DFT results

Formula, Symmetry, System, Theory, Remark, Result
MnNF, "Cmmm, orthorhombic", -, PBEsol+U, -, density of states within about 0.4 eV of the Fermi level 0.341 states/eV per atom; spin polarisation near the Fermi level 99.96 %; largest spin moment on one atom 3.835 μB
Tl2AlGaSe2Te2, "R3m, rhombohedral", superlattice with a 1 + 1 repeat, DFT-LDA, doubtful: it includes the strain energy of another functional's geometry, formation energy -0.22 eV/atom
PbI2, -, "nanosheet, two stacked monolayers, same orientation, iodine above deeper-lying iodine", DFT-LDA, -, ionization energy 6.28 eV
PtSSe, -, "nanosheet, 2L, θ = 180°, Se atop Pt", DFT-LDA, doubtful, electron affinity 5.47 eV
NaAgSe, P4/nmm, 1 + 1 superlattice, GGA-PBEsol, -, formation energy -0.50 eV/atom
NaSbSe2, "Pmmn, orthorhombic", -, GGA-PBE, -, volume 26.3 Å³/atom
LaGe2, "P6/mmm, hexagonal", -, DFT-LDA, -, density of states within about 0.4 eV of the Fermi level 0.612 states/eV per atom
HfCl4, P2/c, -, PBE+D3(BJ), -, mean electron effective mass 2.65 m_e
Bi2SeTe2, -, "nanosheet, bilayer, parallel stacking, Te over Bi", MS2, doubtful, electron affinity 5.21 eV
BaSrZrSnO6, P4/mmm, 2 + 2 superlattice, GGA-PBEsol, -, mean electron effective mass 0.34 m_e
Al2Ga2P2AsSb, "P-4, tetragonal", superlattice with a 2 + 2 repeat, GFN1-xTB (tight binding), -, bulk modulus 64 GPa
NaAgCl2, "Pmmm, orthorhombic", superlattice with a 3 + 3 repeat, GGA-PBEsol, -, mean electronic relative permittivity 3.756; long-wavelength refractive index (mean over directions) 1.938
NbO2F, "P4/mmm, tetragonal", -, GGA-PBE, doubtful, mean electron effective mass 0.51 m_e
Li2SrTaNbO7, P4/mmm, 2 + 2 superlattice, GGA-PBEsol, -, mean electron effective mass 0.41 m_e
MoS2, -, sheet, LAK, -, calculated band gap 1.95 eV
YAl2SiGe, P3m1, 1 + 1 superlattice, SCAN, -, density of states within about 0.4 eV of the Fermi level 0.280 states/eV per atom
Si6GeCSn4, "Pc, monoclinic", superlattice with a 2 + 2 repeat, revPBE, -, calculated band gap 0.00 eV
Sb2SeTe2, -, nanosheet, r2SCAN+D3(BJ), doubtful, ionization energy 5.57 eV
LaYH2O4, Pm, 1 + 1 superlattice, r2SCAN meta-GGA, -, density 5.012 g/cm³; mean distance to the nearest neighbour 1.642 Å; lattice constant a 4.372 Å; lattice constant b 3.775 Å; lattice constant c 6.209 Å; β of the conventional cell 108.2 °
Ta2PSbS2, "Cm, monoclinic", -, GGA-PBE, -, formation energy -0.59 eV/atom
GeSSe, -, "nanosheet, 2L, θ = 180°, Se atop S", SevenNet-l3i5+D3(BJ) (machine-learned potential), -, binding energy of the two layers 0.225 J/m²
ScTlSeS, "P2_1/m, monoclinic", superlattice with a 2 + 2 repeat, PET-OMat-S (machine-learned potential), -, volume 25.1 Å³/atom
LaPt2AlSi, "P4/nmm, tetragonal", -, DFT-LDA, -, density of states within about 0.4 eV of the Fermi level 0.552 states/eV per atom
NbWSe2S2, "P3m1, trigonal", superlattice with a 4 + 4 repeat, GFN1-xTB (tight binding), -, volume 17.4 Å³/atom
NaLaSn2O6, "P4/mmm, tetragonal", -, GGA-PBEsol, -, formation energy -2.19 eV/atom
Al2LaSbO6, "P4/mmm, tetragonal", superlattice with a 2 + 2 repeat, GGA-PBEsol, -, volume 10.5 Å³/atom
CdI2, -, "nanosheet, bilayer, 180° twist, I above subsurface I", r2SCAN meta-GGA, -, calculated smallest direct gap 2.944 eV
HfNbCN, "R3m, rhombohedral", -, GGA-PBE, -, density of states within about 0.4 eV of the Fermi level 0.331 states/eV per atom
TiWCo4Al2, P4/mmm, 2 + 2 superlattice, rSCAN, -, net magnetic moment 0.50 μB/atom
Na2TaNbO6, "R3, rhombohedral", -, r2SCAN meta-GGA, -, mean electron effective mass 0.75 m_e
LiCuTa2O6, "R32, rhombohedral", superlattice with a 1 + 1 repeat, SevenNet-0+D3(BJ) (machine-learned potential), -, formation energy -2.41 eV/atom
Ti2NbVCr2N6, "P3m1, trigonal", superlattice with a 1 + 1 repeat, GGA-PBEsol, -, density of states within about 0.4 eV of the Fermi level 0.562 states/eV per atom; spin polarisation near the Fermi level 13.66 %; largest spin moment on one atom 2.193 μB